r²SCAN+rVV10 gives an isolated iridium adatom on the (110) surface of copper subjected to 3% tensile biaxial strain an adatom–Cu bond length (shortest) at the lowest-barrier diffusion transition state of 2.37 Å, a hTS of the easiest hop (zero at the clean surface's outermost atom) of 1.03 Å, a Bader charge at the transition state for the most favourable hop of -0.57 e and an absolute Hirshfeld spin moment of the adatom at the saddle point of the easiest hop of 0.14 μB.